DFT results

Q: What does r2SCAN on r2SCAN+rVV10 geometries give for a slab model of the orthorhombic Pca21 Hf₀.₅Zr₀.₅O₂ (111) surface (free-standing, 6 cation layers) (polar axis c, Hf and Zr in alternate planes, with 1 × (OH⁻ added on the positive face and H⁺ added on the negative face), doped with 1 La for Hf and 1 interstitial H per 45 Å² cell, dopants in the middle layers) (remark: not checked against measurements; sensitive to the arrangement of H; its sign can depend on which middle layer the dopants took)?
A: The change on doping in the vacuum-level step (polarization's positive face minus polarization's negative face) is -0.22 eV.

Task: estimate the PBEsol on r2SCAN+rVV10 geometries result for a free-standing (101) slab of tetragonal (P42/nmc) HfO₂ with 6 cation layers ((hkl) on the 3.6 × 3.6 × 5.2 Å cell, 2 H₂O taken up per face, 2 Y replacing Hf plus 1 O vacancy per 45 Å² in-plane cell, dopants in the mid-film layers) (remark: not checked against measurements; the doped film is only metastable; sensitive to the arrangement of H; its sign can depend on which middle layer the dopants took).
Answer: change on doping in the vacuum-level step (face with the higher vacuum level before doping minus face with the lower vacuum level before doping) 0.79 eV